Calculated properties

[strained cells' stresses (r2SCAN+rVV10)] ordered Mg0.2Zn0.8Se in I-4, no. 82, temperature: 600, bands: hse06, carriers: electrons, doping: 19: longitudinal modulus, as AMSET was given it = 99 GPa
[strained cells' stresses (r2SCAN)] MgSnAsP in I212121, no. 24: longitudinal modulus, as AMSET was given it = 95 GPa
[strained cells' stresses (r2SCAN+rVV10)] Cu2MgSiS4 in Pmn21: longitudinal modulus, as AMSET was given it = 124 GPa
[strained cells' stresses (r2SCAN+rVV10)] Sb2TeS2 in C2/m, no. 12: longitudinal modulus, as AMSET was given it = 38 GPa
[strained cells' stresses (r2SCAN+rVV10)] CaBi2Se4 in R-3m, temperature: 900, bands: hse06, carriers: electrons, doping: 19: longitudinal modulus, as AMSET was given it = 66 GPa
[strained cells' stresses (r2SCAN+rVV10)] AlSb in F-43m: longitudinal modulus, as AMSET was given it = 100 GPa
[strained cells' stresses (r2SCAN)] ScAlCO in P63mc, no. 186, temperature: 300, bands: hse06, carriers: electrons, doping: 19: longitudinal modulus, as AMSET was given it = 357 GPa
[strained cells' stresses (r2SCAN+rVV10)] ordered Ga0.2Al0.8Sb in Imm2, no. 44: longitudinal modulus, as AMSET was given it = 101 GPa